| crystal | space group | method | HSE06 density-of-states mass max(m_de, m_dh) [m_0] |
|---|---|---|---|
| MgCdO₂ | R3̄m, No. 166 | HSE06 | 9.53 |